Calculated properties

| crystal | space group | system | theory | remark | result |
|---|---|---|---|---|---|
| gas-phase dissociation Rh(MeCp)(CO)2 → Rh(CO)2 + MeCp | - | - | B2GP-PLYP-D3(BJ)//ωB97X-D3(BJ) | not checked against measurements | D_0 4.09 eV |
| neutral N atom interacting with a neutral I atom in vacuum | - | interaction energy as a fraction of the bare internuclear repulsion, lowest state identified | scalar-relativistic r2SCAN | not checked against measurements | screening function at r = 0.2 Å 0.260; screening function at r = 0.25 Å 0.201; screening function at r = 0.3 Å 0.158; screening function at r = 0.35 Å 0.129; screening function at r = 0.4 Å 0.107; screening function at r = 0.45 Å 0.0884 |
| antiparallel bilayer of HfS2 on H-MoTe2 in AbA CbA stacking | - | stacking listed bottom to top, anions in uppercase, layers strained to a common in-plane lattice constant | LDA | not checked against measurements; rough, as the gap is nearly or fully closed | absolute VBM position (referenced to the vacuum above) -5.572 eV; E$_C$ − E$_{vac}$,top -5.543 eV |
| HfSiO4 | I41/amd | vacancy of Hf next to interstitial H, charge -1, C1 symmetry, local vibrational mode: the 3rd highest of 3 found about its light atoms, in a phonon gap | PBEsol at r2SCAN's lattice | its lab check passed, but had no case like this; further local modes may be missing; may lie within the host's longitudinal optical band | wave number within the harmonic approximation 703 1/cm |
| Ir(EtCp)(cod) adsorbed on Si-terminated IrSi(011) (axes b < a < c) | - | cod: 1,5-cyclooctadiene | detailed balance with unit sticking on r2SCAN+rVV10//rev-vdW-DF2 | the same calculation in rev-vdW-DF2 missed its lab check on binding energies | base-10 logarithm of the desorption rate constant in s⁻¹ at 200 °C 1.9; base-10 logarithm of the desorption rate constant in s⁻¹ at 300 °C 4.7; base-10 logarithm of the desorption rate constant in s⁻¹ at 400 °C 6.7 |
| bare (100) face of TiN | - | reaction [C5H8O2]H* + RuO4 → [C5H8O2]ORuO2(OH)* at a full inhibitor layer of pivalic acid (bound by tBuCOOH → C5H9O2* + ½ H2; 3.9 per nm²), in-plane cell area 1.78 nm² | optB88-vdW//r2SCAN+rVV10 | not checked against measurements; an unconfirmed saddle; its electronic state is in doubt; the adsorbed precursor is ionized, so this holds only at about one per cell; the reference layer relaxed to a lower form | activation energy from the adsorbed state 1.54 eV |
| the reaction NH3* + Br* → NH2* + HBr* on Mo(111) | - | - | r2SCAN+rVV10//rev-vdW-DF2 | not checked against measurements | reaction energy with each species adsorbed separately 1.98 eV |
| 4-layer MoSe$_2$ with AbA BcB AbA BcB stacking | - | stacking written from the bottom layer up, anion sites capitalized | optB86b-vdW | not checked against measurements | absolute VBM position (referenced to the vacuum above) -5.227 eV; E$_C$ − E$_{vac}$,top -4.255 eV |
| a-Si$_3$N$_4$ with 4.3 NH$_2$/nm² and 4.3 NH/nm² | - | reaction [C5H7O2]* + HfCp(OMe)3 → OMe* + [C5H7O2]Hf(C5H5)(OMe)2 (HfCp(OMe)3 = (cyclopentadienyl)trimethoxohafnium) at a full inhibitor layer of acetylacetone (enol) (bound by Hacac + NH2* → C5H7O2* + NH3; 3.4 per nm²), less one molecule per cell,, in-plane cell area 1.16 nm² | optB88-vdW//r2SCAN+rVV10 | not checked against measurements; its edge-sharing tetrahedra may be unusually reactive; one patch of a glass that a learned potential made; the slab has a lower form | energy of the adsorbed products relative to the separated reactants -2.01 eV; ΔE, separated reactants → separated products -0.44 eV |
| InGaZnO$_4$ (amorphous, low density, 5.24 g/cm³) | - | O atom (bonded to 1 In, 1 Ga and 1 Zn; 3.97 Å from the defect) at an O vacancy holding one H (charge -1; as H on metal; the missing O was bonded to 2 Ga and 1 Zn; nearest metals Ga at 2.0 Å, Ga at 2.2 Å, In at 2.6 Å, Zn at 2.6 Å and Ga at 3.3 Å) | r²SCAN | not checked against measurements; a learned potential made the glass; it may ionize in a larger cell; metals trap two of the electrons, and in HSE06 such forms are almost never as stable as charge +1; without the cell's charged background, about 0.2 eV higher per unit of positive charge; with the core hole its sign may differ | O 1s BE shift (initial state only) vs. mean O BE of the defect-free film -0.11 eV; initial-state contribution to the O 1s binding energy shift, referenced to the same atom with no defect present -0.09 eV |
| zinc-blende indium(III) phosphide | - | Ge$_{\mathrm{In}}$ defect, +1 charge state, 1 × 10²⁰ defects per cm³, excluding phonon scattering by free carriers | HSE06 (partly with r2SCAN force constants) + T-matrix and Boltzmann transport | the same calculation in r2SCAN missed its lab check on dopants that give free carriers; the defect's scattering is probably a little low | lattice thermal conductivity reduction at 300 K 43 %; Δ(1/κ) at 300 K 10 m K/kW |
| HfO$_2$(001) (monoclinic, hydroxylated, 7.6 bridging OH/nm²) | - | band of the antisymmetric Hf-O stretch of O bonded to three Hf (mixed with the bend of OH bonded to three Hf; skeletal bend at Hf bonded to six O; the highest in wavenumber of 3 such; one mode per cell) at the reacting site after the step O-H* + HfCl4 → O-HfCl3* + HCl, 1.1 nm² per periodic cell | r2SCAN+rVV10 | the product may have lower forms | d$_{avg}$ of the bonds involved in the stretching mode 2.097 Å; bond-projected interatomic force constant in Cartesian coordinates 5.9 eV/Å²; weight of the assigned motion in the band 25 % |
| bare (111) face of copper | - | reaction HfCp(NMe2)3 → Hf(C5H5)(NMe2)2* + NMe2* (HfCp(NMe2)3 = (cyclopentadienyl)tris(dimethylamido)hafnium) at a full inhibitor layer of HCOOH (bound by HCOOH → CHO2* + ½ H2; 6.7 per nm²), less one molecule per cell,, in-plane cell area 1.48 nm² | r2SCAN+rVV10 | the inhibitors move aside, over an unknown barrier | Bader charge on the reacting Hf atom in the transition state 2.44 e; Bader charge on the reacting N atom in the transition state -1.12 e |
| gaseous GeCl(OEt) | - | name: chloro(ethoxo)germanium | ωB97M-V without VV10//ωB97X-D3(BJ) | not checked against measurements | static isotropic electronic polarizability α$_{iso}$ 11.1 Å^3 |
| clean NiSi(010) (Pnma setting, b the shortest axis) | - | Cl atom (in BCl2; bonded to B) of reacted BCl3 (split into BCl2 (on Ni and Si) and Cl (on Si)), surface coverage 0.89 nm⁻² | PBEsol ΔSCF on r2SCAN+rVV10 geometries | its lab check passed, but had no case like this; the thin slab distorts; the surface is metastable, as it has a lower form; other products may be lower | Cl 2p3/2 core-electron binding energy (CEBE) from E$_F$ on a scale anchored to one measured line 198.55 eV |
| gas-phase reaction WO$_2$Cl$_2$ + HI → WO$_2$ClI + HCl | - | - | transition-state theory with Eckart tunneling on r2SCAN-D4//ωB97X-D3(BJ) | the same calculation in ωB97M-V missed its lab check on rates | log10 k at 100 °C (high-pressure limit, k in cm³ molecule⁻¹ s⁻¹) -20.5; log10 k at 200 °C (high-pressure limit, k in cm³ molecule⁻¹ s⁻¹) -19.0; log10 k at 300 °C (high-pressure limit, k in cm³ molecule⁻¹ s⁻¹) -18.0; log10 k at 400 °C (high-pressure limit, k in cm³ molecule⁻¹ s⁻¹) -17.2 |
| one additional H atom incorporated in an amorphous Ti$_{35}$Al$_{15}$N$_{50}$ matrix | - | mean of the supercells, without zero-point correction | r²SCAN | not checked against measurements; a learned potential made the glass | solution energy E$_{sol}$ at the lowest-energy site (per atom, referenced to H$_2$ gas) -0.68 eV |
| model native oxide of Cu: Cu$_2$O(100), bridging OH coverage 5.6 per nm² | - | Hf(NO3)4 adsorbed, in-plane cell area 1.43 nm² | r2SCAN+rVV10 | - | Δμ per cell on adsorption (positive for positive end outward) -0.60 e Å; zero-point energy correction to the adsorption energy 0.06 eV; adsorption entropy from harmonic vibrational frequencies at 250 °C and 1 bar -226 J/(mol K) |
| calcium disilicide (CaSi$_2$) | R$\bar{3}$m, rhombohedral | Ca–vacancy pair on the Si sublattice | GGA-PBEsol | the same calculation in r2SCAN missed its lab check on diffusion in compounds; a lower path may exist | migration barrier in the basal plane 2.37 eV; E$_a$ for diffusion in the a–b plane, formation energy included, stoichiometric material at 300 °C 5.42 eV |
| hydroxylated α-Al2O3(0001), with 15.3 bridging OH per nm² | - | band of the Al-O stretch of OH bonded to two Al and Hf (mixed with the motion of the slab's own bonds; skeletal bend at Al bonded to six O; one mode per cell) at the reacting site before the step O-HfCl3* + H2O → O-HfCl2(OH)* + HCl (earlier: HfCl4 binds at O-H and loses Cl as HCl), 1.4 nm² cell | rev-vdW-DF2 | such values missed their lab check in r2SCAN+rVV10; less sure, as it couples to atoms that were held | wave number (harmonic) 615 1/cm |
| aluminum (Al) | Fm$\bar{3}$m, cubic | Mg solute atom at an Al lattice site, coherent TB on (111), | r2SCAN (VASP) | not checked against measurements | E$_{seg}$ at the site nearest the fault plane, negative for binding 0.008 eV; segregation energy at the lowest-energy site near the fault (negative = bound) -0.035 eV |
| cubic rocksalt (B1) GaN with magnesium and titanium substituting 25% and 25% of the cations, respectively | - | σ = 0, single SQS configuration, Ga$_{24}$Mg$_{12}$Ti$_{12}$N$_{48}$ | r2SCAN+rVV10 | this method missed its lab check | energy relative to the wurtzite phase 249.8 meV per formula unit |
| gas-phase reaction GaMe2(OMe) → GaMe2 + OMe | - | - | PBE0-D3(BJ) | not checked against measurements | reaction enthalpy for bond cleavage at 298 K 376.0 kJ mol⁻¹; entropy of reaction at 298 K and 1 bar 164 J/(mol K) |
| SiFCH$_3$(ads) on TiSi$_2$(021) (C49 structure, Si termination, a < c < b) | - | - | optB88-vdW//rev-vdW-DF2 | the same calculation in rev-vdW-DF2 missed its lab check | E$_{form}$ using CH$_4$, SiH$_4$, HF and H$_2$ gases as references -1.61 eV |
| gaseous PdOBr | - | name: bromooxopalladium | ωB97X-D3(BJ) | - | ZPVE 0.075 eV |
| glassy Ga$_2$O$_3$ | - | O atom (neighbours Ga at 1.88 Å (which has 4 O), Ga at 1.89 Å (4 O), Ga at 1.95 Å (5 O); 1.97 Å from the defect) at an O vacancy (charge +2; the missing O was bonded to 2 Ga; nearest metals Ga at 2.4 Å, Ga at 2.7 Å, Ga at 3.0 Å, Ga at 3.3 Å and Ga at 3.5 Å) | HSE06 on r2SCAN geometries | such values missed their lab check; a learned potential made the glass | ¹⁷O quadrupolar coupling constant C_Q 6.31 MHz; η (EFG) 0.43 |
| gaseous AlMe2(acac) | - | name: (acetylacetonato)dimethylaluminium | B2GP-PLYP-D3(BJ)//ωB97X-D3(BJ) | not checked against measurements | IP_vert 8.56 eV; IE_ad 7.98 eV; VEA 0.19 eV; adiabatic electron affinity 0.61 eV; anion vertical electron detachment energy (VEDE) 0.89 eV |
| gaseous MoCl4 | - | - | ωB97X-D3(BJ) | - | permanent electric dipole moment (μ) 0.01 D |
| a-In$_2$O$_3$ with interstitial H | - | averaged across sites | HSE06 (relaxed in HSE06) | a learned potential made the glass; not checked against measurements; in r2SCAN it would probably ionise first at some sites; a larger cell would probably lower r2SCAN's barrier at some sites | lowest elementary-step migration energy of metal-bound H to another metal, charge -1 0.75 eV |
| amorphous mixed oxide of indium, gallium and zinc in the atomic proportions 2:1:2 | - | Ga atom (bonded to 5 O at 1.82 to 2.25 Å), undefected host, quenched structure no. 2 | HSE06 on r2SCAN geometries | such values missed their lab check; a learned potential made the glass | C_Q (e²qQ/h) of ⁷¹Ga -17.1 MHz |
| interstitial N$_2$ in amorphous Ga-Zn-O (Ga:Zn = 2:1) | - | void-edge site that at charge 0 holds an end-on N$_2$ molecule, distal N not bonded to a metal, proximal N 2.20 Å from Zn, Fermi energy at the conduction band bottom, N$_2$ gas as reference | DD-PBE0 | a learned potential made the glass; not checked against measurements; without dispersion; one site in one model | formation energy in charge state 0 1.29 eV |
| iridium (Ir) | Fm$\bar{3}$m, cubic | Al-O complex (substitutional Al and off-center substitutional O on two Ir sites), 108-site cell, d$_{pair}$ = 4.57 Å, site-to-site distance 3.85 Å, no host neighbors in common, CN(O–Ir) = 3 | r²SCAN | this method missed its lab check on indium's pairs in Cu and Ag; may include binding to the vacancy beside O | pair binding energy (positive when binding is favorable) -0.172 eV |